r2SCAN run on tetragonal BaAu2Si (I4_1/amd, tetragonal) finished: volume = 29 Å³ per atom
LDA run on CaWO4 (I41/amd) (remark: doubtful: it includes the strain energy of another functional's geometry) finished: formation energy = -2.9 eV per atom [lab value: CaWO4 (tetragonal, I41/a): formation enthalpy -1641 kJ/mol]
r2SCAN run on monoclinic MgHf5Ir6 (C2/m, monoclinic) finished: density of states within about 0.4 eV of the Fermi level = 0.522 states/eV per atom
PET-OMat-S (machine-learned potential) run on monoclinic CaMgLa4Se2S4 (Pm, monoclinic) finished: transverse speed of sound in a polycrystal = 2.573 km/s, elastic Debye temperature = 292.1 K
r2SCAN run on tetragonal SrLaNiO4 (I4mm, tetragonal), (100) surface, 7.6 Å film finished: surface energy = 1.2 J/m²
r2SCAN run on orthorhombic Ru3PtNi2 (Pmma, orthorhombic), (100) surface, 7.4 Å film finished: density of states within about 0.2 eV of the Fermi level = 1.575 states/eV per atom
rigid-ion Morse (force field) run on ZnSiO3 (R3m), (11-20) surface, 11.0 Å film finished: surface energy = 0.3 J/m²
optPBE-vdW run on tetragonal PbTe3 (P4/nmm, tetragonal), (100) surface, 8.9 Å film (remark: doubtful) finished: density of states within about 0.2 eV of the Fermi level = 0.463 states/eV per atom
HSE06 run on monoclinic Pd2Au8Ag (C2/m, monoclinic), (110) surface, 7.8 Å film (remark: doubtful: it includes the strain energy of another functional's geometry) finished: surface energy = 1.1 J/m²
PBEsol run on monoclinic Na2Be5Zn3P6 (Cm, monoclinic) finished: formation energy = -0.3 eV per atom
HISS run on orthorhombic Ba2HgAsBi (Cmc2_1, orthorhombic), (100) surface, 9.6 Å film finished: ionization potential = 3.6 eV
r²SCAN+rVV10 run on W4SnS10 (Cm), sheet, 1 layer (remark: doubtful: it includes the strain energy of another functional's geometry) finished: formation energy = -0.7 eV per atom
MACE-MPA-0 (machine-learned potential) run on La2PtPd5 (Pbam), Co substituting for Pt, 1 in 4 finished: substitution energy = 2.0 eV
SevenNet-l3i5 (machine-learned potential) run on cubic Mn (manganese) (Pm-3n, cubic), (111) surface, 5.4 Å film finished: surface energy = 2.8 J/m²
r2SCAN run on rhombohedral Au4In2Sb (R-3m, rhombohedral), (10-11) surface, 12.5 Å film finished: work function = 4.5 eV
BEEF-vdW run on tetragonal Rh2PtAl (I-4m2, tetragonal) finished: density of states within about 0.4 eV of the Fermi level = 1.012 states/eV per atom